Within r²SCAN+D4, Sb3AsN4O4 (P1, #1) (remark: doubtful: it includes the strain energy of another functional's geometry) is found to have an enthalpy of mixing ΔH_mix from the Cc end members SbNO and AsNO of -0.912 meV atom⁻¹.
Within r2SCAN, Ra2SrCaBr8 (C2/m, #12) (+3% uniaxial deformation along [010]) is found to have a calculated direct band gap of 4.785 eV.
Within r²SCAN+SOC, CaLiAuAl (Cmc21, #36) is found to have a formation energy of -0.6 eV/atom.
Within PBEsol, C49 titanium disilicide (+1% isotropic strain within the (100) plane) (remark: without LO-TO splitting) is found to have a top zone-centre optical mode of 458 cm-1.
Experiment gives LaAlO3 (perovskite, R-3c) a band gap of 5.6 eV. Within HSE06, cubic perovskite lanthanum aluminate is found to have a calculated direct band gap of 5.019 eV.
Within PBEsol+D3, AsPTe3 (P2/m) is found to have a formation energy of 0.1 eV/atom.
ScZrTi2P2 (I4mm, #107) was studied in HSE06, where its cell volume per atom equals 16 Å³/atom.
Within r2SCAN, cubic Mn2FeGa is found to have a calculated density of 7.835 g/cm^3.